Computed values

PBEsol+SOC predicts that Fe2Ga2S5 (space group P-3m1) (remark: not the ground state) has a calculated band gap Eg of 0.00 eV. PBEsol+D3(BJ) predicts that rhombohedral strontium carbonate (SrCO3) (space group No. 160) (+1% uniaxial deformation along [1-100]) has a calculated band gap Eg of 4.40 eV. LDA gives Ti2AuH2 (space group I4/mmm) a calculated band gap Eg of 0.00 eV. HSE06+D3(BJ) gives monoclinic sulfurous oxychloride (SOCl2) (space group No. 11) (at 1 GPa) a calculated band gap Eg of 4.54 eV. HSE06 gives CuInSn (space group P4/nmm) a calculated band gap Eg of 0.00 eV. r2SCAN gives titanite-type CaGe2O5 (space group No. 15) ((001) plane strained biaxially by +2%) a calculated band gap Eg of 3.24 eV. r2SCAN predicts that EuPd2Pt2Ag (space group Imm2) has a calculated band gap Eg of 0.00 eV. HSE06 predicts that rhombohedral LiAgPb2I6 (space group No. 146) (at 8 GPa) has a calculated band gap Eg of 3.13 eV. HSE06 gives orthorhombic CuAlF5 (space group No. 71) a calculated band gap Eg of 4.29 eV. B3LYP predicts that orthorhombic BaSi6N8O (space group No. 44) ((001) plane strained biaxially by -2.4%) has a calculated band gap Eg of 6.12 eV. HSE06 predicts that Ti4RuCu3 (space group P4mm) has a calculated band gap Eg of 0.00 eV. HSE06 predicts that hexagonal CsCuTe (space group No. 194) has a calculated band gap Eg of 1.50 eV. HSE06 predicts that tetragonal LaMoN2 (space group No. 123) has a calculated band gap Eg of 0.00 eV. r2SCAN50 predicts that LiYPdSi (space group F-43m) has a calculated band gap Eg of 2.25 eV. PBEsol predicts that GaAlSb2 (space group R3m) has a calculated band gap Eg of 0.29 eV. HISS gives monoclinic Ag2HSeI (space group No. 11) a calculated band gap Eg of 2.00 eV.